Computed values

Calculations on Ba2MgV2Si4O14 (P1) with r2SCAN+U yield a hole mass (at 3° from the normal to the ac plane) of 39 m_e.
With r²SCAN, we obtain for K5RbF6 (C2/m) a hole mass (along [10−1]) of 6.3 m_e, a hole mass (along [101]) of 22 m_e and a hole mass (along b) of 23 m_e.
With r2SCAN+rVV10, we obtain for Ag2CePbBr8 (P-1) a hole mass (at 13° from [11−1]) of 1.1 m_e, a hole mass (at 12° from [111]) of 2.8 m_e and a hole mass (at 14° from [1−10]) of 33 m_e.
Calculations on PuRb2Br6 (P4/mnc) with r2SCAN+rVV10 yield a hole mass (in the ab plane) of 1.6 m_e and a hole mass (along c) of 32 m_e.
With r2SCAN+rVV10, we obtain for RbAg2Cd2Cl7 (I4/mmm) a hole mass (in the ab plane) of 0.50 m_e.
Calculations on Li2TlPS4 (I-42m) with r²SCAN yield a hole mass (in the ab plane) of 0.45 m_e and a hole mass (along c) of 1.7 m_e.
With r2SCAN+rVV10, we obtain for PtRb2I2Br4 (I4/mmm) a hole mass (in the ab plane) of 1.5 m_e and a hole mass (along c) of 0.64 m_e.
With r2SCAN+rVV10, we obtain for K3SiTe3 (C2/m) a hole mass (at 3° from [10−1]) of 0.62 m_e, a hole mass (along b) of 1.2 m_e and a hole mass (at 8° from [101]) of 2.6 m_e.